First-principles data

rhombohedral KNa3Pb4O6 [R3, no. 146] | HSE06 with spin-orbit coupling | VBM Rashba splitting coefficient calculated with HSE06 0.36 eV Å | overall single-axis fraction of the CBM spin texture (HSE06) 46 % | difference between the minimum direct gap and the fundamental gap (HSE06+SOC) 0.01 eV | HSE06-calculated overall uniaxial share of spin polarisation at the valence band edge 33 % | valley splitting at the valence band maximum (HSE06) 0.000 meV
Cs2GeI4 [Fmm2] | HSE06 with spin-orbit coupling | VBM Rashba splitting coefficient calculated with HSE06 0.14 eV Å | overall single-axis fraction of the CBM spin texture (HSE06) 100 % | difference between the minimum direct gap and the fundamental gap (HSE06+SOC) 0.00 eV | HSE06-calculated overall uniaxial share of spin polarisation at the valence band edge 99 % | valley splitting at the valence band maximum (HSE06) 0.000 meV